First-principles data

- rutile titanium dioxide (P42/mnm), W(Ti) center, charge 0, spin 1, about Cs symmetry, nucleus: O with 2 Ti at 1.95 to 2.00 Å and 1 W at 1.99 Å, 4.6 Å from the atom with the most spin, mean of 2 alike: DD-PBE0 on HSE06 geometries Fermi contact hyperfine coupling a_iso of ¹⁷O 1.49 MHz, ¹⁷O anisotropic hfi parameter (A∥ − a)/2 -2.89 MHz, Voronoi spin population of the atom 0.042 electrons
- a Ga dangling bond (backed by three N) near the interface of SiO2 on the polar faces of Al0.25Ga0.75N, 0.6 Å into the Al0.25Ga0.75N from interface 1, the metal face, (0001), of Al0.25Ga0.75N against SiO2, total charge 0, reaction: among the atoms of Ga• + HCl, a step that breaks Ga-Cl, Ga-H, Ga-O and Cl-H and forms Al-Cl and O-H: RPBE (remark: one path at one site in one model; a more direct path may be much lower; may include a change elsewhere in the stack; not checked against measurements) apparent activation energy relative to the separated neutral dangling bond and gas-phase HCl 0.76 eV
- amorphous Ga2O3, H atom (neighbours Ga at 1.59 Å (which has 3 O), Ga at 2.19 Å (4 O); nearest O at 2.46 and 2.58 Å) at an O vacancy holding one H (charge 0; as H on metal; the missing O was bonded to 3 Ga; nearest metals Ga at 1.9 Å, Ga at 2.1 Å, Ga at 2.1 Å, Ga at 3.1 Å and Ga at 3.6 Å): HSE06 on r2SCAN geometries (remark: a learned potential made the glass; this form is never the stable one in HSE06) s-projected atomic spin population (PAW sphere) 0.001 electrons
- am-HfO2 with a surface F concentration of 6.7 at./nm², surface O atom (bonded to Hf, and to Mo of the adsorbate; 2.5 Å below the adsorbate-free surface's top heavy atom) beside intact adsorbed MoF6, 0.84 nm⁻² coverage: PBEsol ΔSCF on r2SCAN+rVV10 geometries (remark: its lab check passed, but had no case like this; one small patch, and a learned potential made the glass; the surface is metastable, as it has a lower form; a bond of the surface opens; less sure, as electrons probably drifted into a level that the hole pulls down) O 1s BE (vs. E_vac of the adsorbate-free surface, one-point calibration to experiment) 537.04 eV, O 1s binding energy shift relative to the substrate peak 1.26 eV
- IGZO (P2/m), V(In)-Si(Ga), cation-ordered model, 6-fold O-coordinated In site, mean neighbour distance 2.19 Å, spin moment 1 μB at charge -1 and 0 μB at charge -2: DFT-HSE06 (remark: such energies were too low in their lab check) classical (Franck-Condon) emission energy for radiative electron capture at charge -1 0.53 eV, vertical hole photoionization energy of the defect in charge state -1 2.49 eV
- zinc-blende gallium phosphide, Si(Ga)-O(P), charge -1, spin 1/2, about C1 symmetry, nucleus: P with 4 Ga at 2.35 to 2.57 Å, 2.57 Å from the atom with the most spin: PBEsol on HSE06 geometries (remark: this charge is never the stable one; the isotropic part lacks core polarization; in a test radical the isotropic part was over 25% off the all-electron value) ³¹P isotropic hyperfine interaction a_iso 195 MHz, anisotropic part of the ³¹P hyperfine tensor, (A∥ − a_iso)/2 4.31 MHz
- HCHO* dissociation to CH2* + O* on PF3/Ir(111) with 2.9 PF3 species/nm², slab area 1.03 × 10⁻¹⁴ cm² per cell: rev-vdW-DF2 carbon-oxygen distance in the activated complex (bond being broken) 2.16 Å, TS imaginary mode frequency with a frozen slab (absolute value) 370 cm-1, net adsorbate charge at the transition state from Bader analysis -0.66 e, zero-point energy correction to the forward activation energy -0.08 eV
- reaction AlI* → Al* + I* on Al/Cu-terminated η2-CuAl(001) (axes b < c < a): optB88-vdW//rev-vdW-DF2 (remark: this method puts whole depositions too far uphill) ΔrE for separately adsorbed species -0.18 eV